{"compound": "N2H4* → 2 NH2* on O-precovered Ru(0001) (5.9 O/nm²)", "system": "lateral cell area: 1.02 nm²", "method": "harmonic transition-state theory on optB88-vdW//rev-vdW-DF2", "remark": "the same calculation in rev-vdW-DF2 missed its lab check on clean surfaces' barriers; any barrier to entering the layer is left out", "log10 of the reaction probability per collision from the gas (300 °C, if the layer doesn't block it)": 0.0}
{"compound": "elementary step H2O2* → OOH* + H* on Cl-covered Rh(111) with 6.0 preadsorbed Cl atoms per nm²", "system": "lateral cell area: 1.01 nm²", "method": "harmonic transition-state theory on rev-vdW-DF2", "remark": "this method missed its lab check on clean surfaces' barriers; any barrier to entering the layer is left out", "log10 of the reaction probability per collision from the gas (300 °C, if the layer doesn't block it)": -2.7}
{"compound": "reaction N2H4* → 2 NH2* on Ir(111) precovered with 2.5 Me-amd per nm²", "system": "1.61 nm² cell, Me-amd: N,N'-dimethylacetamidinate", "method": "harmonic transition-state theory on r²SCAN+rVV10//rev-vdW-DF2", "remark": "the same calculation in rev-vdW-DF2 missed its lab check on clean surfaces' barriers; any barrier to entering the layer is left out", "log10 of the reaction probability per collision from the gas (300 °C, if the layer doesn't block it)": 0.0}
{"compound": "dissociation CH3CH(CH3)OH* → CH3CH(CH2)OH* + H* on the Mo(110) surface precovered with 1.1 toluene molecules per nm²", "system": "lateral cell area: 1.75 nm²", "method": "harmonic transition-state theory on rev-vdW-DF2", "remark": "this method missed its lab check on clean surfaces' barriers; any barrier to entering the layer is left out; may be too fast, as any rise to the separated fragments isn't counted", "log10 of the reaction probability per collision from the gas (300 °C, if the layer doesn't block it)": -2.3}